DFT results

TiVSi4 [No. 12], (0 0 1) face, 21.2 Å film by HSE06 -> calculated Eg 0.00 eV
V3Cr2 [I4/mmm], (001) surface, 14.5 Å film by SevenNet-0 (machine-learned potential) -> surface energy 2.93 J m⁻²
CaSn2P2 [No. 166] by LDA -> near-Fermi-level density of states (DOS, window half-width ≈ 0.4 eV) 0.137 states/eV per atom
TaNbMoP3 [No. 38] by OFR2 -> near-Fermi-level density of states (DOS, window half-width ≈ 0.2 eV) 0.311 states/eV per atom
ZnMnSiO5 [P-1], Fe substituting for Mn (site 1 of 2), 1 in 4 by r2SCAN+rVV10 (remark: not the ground state) -> calculated widest gap in the density of states around EF 1.279 eV, calculated HOMO-LUMO energy gap ΔEHL 1.279 eV
AuInTe2 [No. 121], (0 0 1) face, 6.9 Å film by PBEsol -> surface energy 0.09 J m⁻²
Ru5Pt2 [No. 71], (0 1 0) face, 3.8 Å film by r2SCAN -> near-Fermi-level density of states (DOS, window half-width ≈ 0.2 eV) 1.545 states/eV per atom
La6GeAs3S2 [No. 2], Si_As (site 2 of 2), 1 in 9 by PBEsol -> ΔE_sub 2.12 eV
MoRuCoSi3 [R3m], As substituting for Si (next to 4 Co and 6 Si), 1 in 18 by r2SCAN -> near-Fermi-level density of states (DOS, window half-width ≈ 0.4 eV) 0.327 states/eV per atom
As2Se3 [No. 12], Ti_As (6-fold site), 12.5% Ti by r2SCAN+rVV10 -> lattice parameter a 13.60 Å, cell length b 3.736 Å, unit-cell edge length c 9.471 Å, average of the 6 shortest interatomic distances from the doping site 2.617 Å, atomic volume change ΔΩ/Ω0 -0.729 %
LaZn3Si [No. 42] by r2SCAN -> near-Fermi-level density of states (DOS, window half-width ≈ 0.4 eV) 0.265 states/eV per atom, polycrystalline shear modulus in the Voigt-Reuss-Hill approximation 59.12 GPa, Young's modulus (Voigt–Reuss–Hill average) 143.9 GPa, ν_VRH 0.217, vL (polycrystal) 5.045 km s⁻¹, polycrystalline shear wave velocity 3.031 km s⁻¹
TaRuGe [No. 187] by r2SCAN -> atomic volume 15.3 Å³/atom
Y8Si3Ge5O28 [No. 1] by SevenNet-0+D3(BJ) (machine-learned potential) -> polycrystalline shear wave velocity 3.429 km s⁻¹, Debye temperature (elastic) 487.8 K
Sr2SnO2S2 [No. 12] by HSE06 -> lattice parameter a 12.16 Å, cell length b 3.826 Å, unit-cell edge length c 7.006 Å, D_calc 4.647 g cm⁻³, mean nearest-neighbour distance 2.291 Å, cell angle beta (conventional cell) 121.2 degrees
Ta4NbW [P4/mmm], (110) surface, 6.9 Å film by PBEsol -> near-Fermi-level density of states (DOS, window half-width ≈ 0.2 eV) 1.042 states/eV per atom
Cd2HgSeTe2 [No. 156], neutral Hg_Cd (next to 4 Te), 36-atom cell, from the pure elements by HSE06 (remark: doubtful: it includes the strain energy of another functional's geometry) -> defect formation energy 0.64 eV